Computed values

compound  system  theory  remark  segregation energy from the film's middle (negative if favorable) [eV per Gd]
a free-standing (101) film of 6 cation layers cut from tetragonal (P42/nmc) HfO2  indexed on a 3.6 × 3.6 × 5.2 Å cell, bare, doped with 2 Gd for Hf and 1 O vacancy per 45 Å² cell, dopants in the outermost cation layer  r2SCAN on r2SCAN+rVV10 geometries  the same calculation in r2SCAN+rVV10 missed its lab check; the doped film is only metastable; the doped film is only metastable with the dopants in the middle  -0.751